Simulation summary

Task: estimate the PBE+D3(BJ) result for an atomically thin sheet of AsClMgZn (P3m1) (number of layers: 3).
Answer: cleavage energy E_cl 0.4 J/m2

Task: estimate the r2SCAN result for Ge2NiTi(1 0 0) surface (Pmn21) (thickness t = 5.8 Å).
Answer: surface energy γ 1.2 J/m2

Task: estimate the PBE+D4 result for CaISbSr(1 1 0) surface (P4/mmm) (thickness t = 9.9 Å).
Answer: surface energy γ 0.4 J/m2

Task: estimate the PBE0@PBE result for AlGa5N6(10-10) surface (P31m) (thickness t = 9.6 Å).
Answer: calculated minimum direct energy gap 3.868 eV

Task: estimate the PBEsol result for a C atom occupying a N lattice site (next to 3 In and 3 Sc) in InN4Sc2Y (R-3m) (6.25% C doping).
Answer: lattice constant a 3.286 Å, unit-cell parameter c 31.73 Å, ⟨d_NN⟩ (dopant site, 6-fold coordination) 2.289 Å and ΔV/V (per-atom volumes) 0.701 %

Q: What does PBE give for cubic zinc monoselenide?
A: The calculated band gap is 1.4 eV.
Experiment gives ZnSe (F-43m) a band gap of 2.8 eV (cubic).

Q: What does r2SCAN give for Pb4S3Se (R-3m)?
A: The calculated band gap is 0.7 eV.

Task: estimate the SevenNet-l3i5 (machine-learned potential) result for Ti substituting for Nb in LaNbO4 (I41/a) (1 in 4).
Answer: substitutional energy 0.8 eV

Q: What does optB88-vdW give for Mo2S3Se4TeW2 (Pm) (remark: doubtful: it includes the strain energy of another functional's geometry)?
A: The formation energy from the elements is -0.7 eV per atom.

Q: What does PBEsol give for tetragonal iron hemiboride(1 0 1) surface (thickness t = 4.8 Å)?
A: The surface energy γ is 3.1 J/m2.

Task: estimate the PBE+D3(BJ) result for O4Sn3Zn (Pmm2).
Answer: volume 17 Å³ per atom

Q: What does RPBE give for an atomically thin sheet of BiCl4O4Y3 (remark: doubtful)?
A: The ionization potential (IP) is 6.4 eV.